Calculated properties

With PBEsol on r2SCAN+rVV10 geometries, we obtain for a shorted BaTiO3 FeCAP (P4mm phase, (001) orientation) with LaO-terminated LaNiO3(001) on both sides (abrupt interfaces, cubic-phase perovskite LaNiO3 strained to match a single-domain, TiO2-terminated film of 17 cation planes) (remark: the same calculation in r2SCAN+rVV10 missed its lab check; carriers spilled into the film in r2SCAN+rVV10, so barriers and fields reflect a pinned band edge, not the interface; includes any change in the interface's bonding) a change in the interfacial barrier E_C − E_F on ferroelectric switching (P away from minus toward the electrode) of 0.84 eV.

With TASK on r2SCAN+rVV10 geometries, we obtain for a short-circuited Mo(110)/Hf0.5Zr0.5O2(001)/Mo(110) capacitor with a polar Pca2_1 film (8 cation planes thick, ordered alloy, bcc Mo strained to fit the film, abrupt single-domain model, polarization counted from cubic fluorite, with Ta in place of all the outermost cations and 1/2 O added for each outermost cation at its top interface, at the top electrode) (remark: the same calculation in r2SCAN+rVV10 missed its lab check; includes any change in the interface's bonding) a change in the interfacial barrier E_C − E_F on ferroelectric switching (P away from minus toward the electrode) of 0.83 eV.

Calculations on a shorted capacitor of tetragonal (P4mm) KNbO3 (001) between Rh(001) electrodes (17 cation planes thick, ending in NbO2, fcc Rh strained to fit the film, abrupt single-domain model) with LDA on r2SCAN+rVV10 geometries (remark: the same calculation in r2SCAN+rVV10 missed its lab check; sensitive to the k-mesh; carriers spilled into the film in r2SCAN+rVV10, so barriers and fields reflect a pinned band edge, not the interface; includes any change in the interface's bonding) yield a change in the interfacial barrier E_C − E_F on ferroelectric switching (P away from minus toward the electrode) of 0.57 eV.

Calculations on a shorted capacitor of polar (Pca21) Hf0.5Zr0.5O2 (001) between C-ended TaC(111) electrodes (8 cation planes thick, ordered alloy, rock-salt TaC strained to fit the film, single domain, polarization counted from cubic fluorite) with LDA on r2SCAN+rVV10 geometries (remark: the same calculation in r2SCAN+rVV10 missed its lab check; an electrode reconstructed; an interface reacted; includes any change in the interface's bonding) yield a change in the interfacial barrier E_C − E_F on ferroelectric switching (P away from minus toward the electrode) of -0.18 eV.

Calculations on a w-AlN(0001) capacitor (Pt(001) electrodes, shorted, V = 0) (8-cation-layer film, fcc Pt electrodes strained to the film's lattice, monodomain, sharp interfaces) with LDA on r2SCAN+rVV10 geometries (remark: the same calculation in r2SCAN+rVV10 missed its lab check; includes any change in the interface's bonding) yield a change in the interfacial barrier E_C − E_F on ferroelectric switching (P away from minus toward the electrode) of -0.12 eV.

Calculations on a short-circuited Ru(0001)/Hf0.5Zr0.5O2(111)/Ru(0001) capacitor with a polar Pca2_1 film (6 cation planes thick, ordered alloy, hcp Ru strained to fit the film, abrupt single-domain model, polarization counted from cubic fluorite, with 1/2 O added and 1/2 H added for each outermost cation at its top interface, at the top electrode) with PBEsol on r2SCAN+rVV10 geometries (remark: the same calculation in r2SCAN+rVV10 missed its lab check; includes any change in the interface's bonding) yield a change in the interfacial barrier E_C − E_F on ferroelectric switching (P away from minus toward the electrode) of -0.27 eV.

Calculations on a w-Al0.67Sc0.33N(0001) capacitor (Ir(110) electrodes, shorted, V = 0) (single-domain ordered-alloy slab with 8 cation planes, minority cations forming zigzag chains, fcc iridium strained to fit the slab, atomically abrupt interfaces) with PBEsol with a finer k-mesh on r2SCAN+rVV10 geometries (remark: the same calculation in r2SCAN+rVV10 missed its lab check; includes any change in the interface's bonding) yield a change in the interfacial barrier E_C − E_F on ferroelectric switching (P away from minus toward the electrode) of 0.57 eV.

Calculations on a tetragonal PbTiO3(001) thin film (space group P4mm) with vanadium (001) top and bottom electrodes shorted together (single-domain PbO-terminated slab, 17 cation layers thick, bcc V constrained to the slab's in-plane lattice, abrupt contacts) with spin-polarized r2SCAN+rVV10 on geometries relaxed without spin (remark: the same calculation in r2SCAN+rVV10 missed its lab check; the electrode is strained by up to 7.9%; carriers spilled into the film in r2SCAN+rVV10, so barriers and fields reflect a pinned band edge, not the interface; includes any change in the interface's bonding) yield a change in the interfacial barrier E_C − E_F on ferroelectric switching (P away from minus toward the electrode) of -0.10 eV.

With LDA on r2SCAN+rVV10 geometries, we obtain for a shorted PbTiO3 FeCAP (P4mm phase, (001) orientation) with MoO2-terminated SrMoO3(001) on both sides (abrupt interfaces, cubic-phase perovskite SrMoO3 strained to match a single-domain, PbO-terminated film of 17 cation planes) (remark: the same calculation in r2SCAN+rVV10 missed its lab check; sensitive to the k-mesh; carriers spilled into the film in r2SCAN+rVV10, so barriers and fields reflect a pinned band edge, not the interface; includes any change in the interface's bonding) a change in the interfacial barrier E_C − E_F on ferroelectric switching (P away from minus toward the electrode) of 0.82 eV.

With PBEsol with a finer k-mesh on r2SCAN+rVV10 geometries, we obtain for a tetragonal PbTiO3(001) thin film (space group P4mm) with platinum (001) top and bottom electrodes shorted together (17 cation planes thick, ending in TiO2, fcc Pt strained to fit the film, abrupt single-domain model) (remark: the same calculation in r2SCAN+rVV10 missed its lab check; a band edge may be pinned at the Fermi level; includes any change in the interface's bonding) a change in the interfacial barrier E_C − E_F on ferroelectric switching (P away from minus toward the electrode) of 0.50 eV.

Calculations on a polar Pca2_1 ZrO2(001) slab between the C faces of two TaC(111) electrodes shorted together (single-domain slab with 8 cation planes, rock-salt-structured TaC strained to match it, abrupt contacts, P = 0 for cubic fluorite) with LDA on r2SCAN+rVV10 geometries (remark: the same calculation in r2SCAN+rVV10 missed its lab check; an electrode reconstructed; includes any change in the interface's bonding) yield a change in the interfacial barrier E_C − E_F on ferroelectric switching (P away from minus toward the electrode) of -0.02 eV.

Calculations on a shorted capacitor of wurtzite Al0.67Sc0.33N (0001) between Ti-ended TiN(111) electrodes (16 cation planes thick, ordered alloy with zigzag chains of the rarer cation, rock-salt TiN strained to fit the film, abrupt single-domain model) with TASK on r2SCAN+rVV10 geometries (remark: the same calculation in r2SCAN+rVV10 missed its lab check; the electrode is strained by up to 5.6%; includes any change in the interface's bonding) yield a change in the interfacial barrier E_C − E_F on ferroelectric switching (P away from minus toward the electrode) of -1.22 eV.